{"compound": "Ni3AgCuIn3", "space_group": "Pmm2, #25", "method": "r2SCAN", "average DOS within approximately ±0.2 eV of the Fermi level [states/eV per atom]": 0.538}
{"compound": "Mg5NiIn", "space_group": "P4/mmm, #123", "system": "ε_biax = +1.5% in the (001) plane", "method": "N12", "average DOS within approximately ±0.2 eV of the Fermi level [states/eV per atom]": 0.382, "mean in-plane stress (negative in compression) [GPa]": 1.020}
{"compound": "NbSnO4", "space_group": "Cmmm, #65", "method": "v2-sregTM", "average DOS within approximately ±0.2 eV of the Fermi level [states/eV per atom]": 0.270}
{"compound": "Zr2Ta2NbCo", "space_group": "C2/m, #12", "method": "MS1", "average DOS within approximately ±0.2 eV of the Fermi level [states/eV per atom]": 0.725}
{"compound": "InScPt2Ga2", "space_group": "P-3m1, #164", "method": "HSEsol", "average DOS within approximately ±0.2 eV of the Fermi level [states/eV per atom]": 0.331}
{"compound": "Ti2CrIr2NiAl2", "space_group": "P-4m2, #115", "system": "keeping the Ti2CrIr2NiGa2 lattice", "method": "BEEF-vdW", "average DOS within approximately ±0.2 eV of the Fermi level [states/eV per atom]": 0.552, "DOS spin polarization near EF [%]": -30.74, "largest atomic spin magnetic moment [μB]": 1.616}
{"compound": "Ta2GaSi", "space_group": "P6_3/mmc, #194", "method": "PBEsol", "average DOS within approximately ±0.2 eV of the Fermi level [states/eV per atom]": 0.530}
{"compound": "Ca6Ga2O", "space_group": "Fm-3m, #225", "method": "HISS", "average DOS within approximately ±0.2 eV of the Fermi level [states/eV per atom]": 0.859, "elastic tensor component C11 [GPa]": 10.38, "elastic tensor component C12 [GPa]": 50.17, "elastic tensor component C44 [GPa]": 38.64}
{"compound": "Ta3PbC", "space_group": "Cmcm, #63", "method": "vdW-DF", "average DOS within approximately ±0.2 eV of the Fermi level [states/eV per atom]": 0.617}
{"compound": "Mg2Cu", "space_group": "Fm-3m, #225", "method": "r2SCAN", "average DOS within approximately ±0.2 eV of the Fermi level [states/eV per atom]": 0.448, "mean magnitude of the group velocity on the Fermi surface [10⁵ m/s]": 9.895, "energy relative to the P-3m1 phase [meV per atom]": -19.30}
{"compound": "CoCuAl2", "space_group": "I4/mmm, #139", "system": "under uniaxial strain of +1% in the [110] direction", "method": "PBEsol", "average DOS within approximately ±0.2 eV of the Fermi level [states/eV per atom]": 0.480, "ΔE vs. the undeformed cell [meV per atom]": 0.438, "uniaxial stress (tension positive) [GPa]": 1.121}
{"compound": "MnP-type PdSi", "space_group": "Pnma", "system": "+1.5% uniaxial strain along [010]", "method": "r2SCAN", "average DOS within approximately ±0.2 eV of the Fermi level [states/eV per atom]": 0.223, "ΔE vs. the undeformed cell [meV per atom]": 1.134, "uniaxial stress (tension positive) [GPa]": 1.647}
{"compound": "RuZrNbN2", "space_group": "R3m, #160", "system": "under uniaxial strain of -3% in the [0001] direction", "method": "optB86b-vdW", "average DOS within approximately ±0.2 eV of the Fermi level [states/eV per atom]": 0.636}
{"compound": "Ti2IrPtNi2Ga2", "space_group": "P-4m2", "system": "on the lattice of Ti2IrPtNi2Al2", "method": "PBEsol", "average DOS within approximately ±0.2 eV of the Fermi level [states/eV per atom]": 0.827}
{"compound": "Sr3Cd4Si2", "space_group": "C2/m, #12", "method": "PBEsol", "average DOS within approximately ±0.2 eV of the Fermi level [states/eV per atom]": 0.364}
{"compound": "MnAuF6", "space_group": "R-3, #148", "method": "LDA", "average DOS within approximately ±0.2 eV of the Fermi level [states/eV per atom]": 0.645, "DOS spin polarization near EF [%]": 98.16, "largest atomic spin magnetic moment [μB]": 2.396}
{"compound": "Ta2WB6", "space_group": "R-3m", "method": "LAK", "average DOS within approximately ±0.2 eV of the Fermi level [states/eV per atom]": 0.337}
{"compound": "ordered LaCuAl0.5In0.5Ga2", "space_group": "Pmm2, #25", "method": "PBEsol", "average DOS within approximately ±0.2 eV of the Fermi level [states/eV per atom]": 0.278, "GH [GPa]": 49.79, "E_VRH [GPa]": 125.2, "νH": 0.258, "longitudinal wave velocity of the polycrystalline aggregate [km s⁻¹]": 4.644, "speed of sound (shear waves, polycrystal) [km s⁻¹]": 2.654}
{"compound": "La2LuSn2", "space_group": "Immm, #71", "system": "keeping the La2ScSn2 lattice", "method": "r2SCAN+D3(BJ)-ATM", "average DOS within approximately ±0.2 eV of the Fermi level [states/eV per atom]": 0.799}
{"compound": "Hf2Ir2Co2InGa", "space_group": "P-4m2", "method": "r2SCAN", "average DOS within approximately ±0.2 eV of the Fermi level [states/eV per atom]": 0.586}
{"compound": "PdNb2Se6", "space_group": "C2/m", "system": "-1.5% biaxial strain in the (100) plane", "method": "rev-vdW-DF2", "average DOS within approximately ±0.2 eV of the Fermi level [states/eV per atom]": 0.526, "ΔE vs. the undeformed cell [meV per atom]": 2.311, "mean in-plane stress (negative in compression) [GPa]": -1.093}
{"compound": "Re8Ge", "space_group": "I4/mmm, #139", "method": "PBEsol", "average DOS within approximately ±0.2 eV of the Fermi level [states/eV per atom]": 0.722, "GH [GPa]": 111.6, "E_VRH [GPa]": 299.3, "elastic tensor component C11 [GPa]": 410.2, "elastic tensor component C12 [GPa]": 299.1, "elastic tensor component C13 [GPa]": 235.7}
{"compound": "AgZrP2", "space_group": "P4/nmm, #129", "method": "MS-B86bl", "average DOS within approximately ±0.2 eV of the Fermi level [states/eV per atom]": 0.337}
{"compound": "AgCu2AsTe3S", "space_group": "Cm, #8", "method": "r2SCAN", "average DOS within approximately ±0.2 eV of the Fermi level [states/eV per atom]": 0.112}